formula & space group & system & functional & ionization energy [eV] \\
\hline
monoclinic CdMgSSe & Pm & (010) face, 10.4 Å film & r2SCAN & 6.32 \\
Al3PAs2 & Imm2 & (010) surface, 6.0 Å film & LDA & 5.73 \\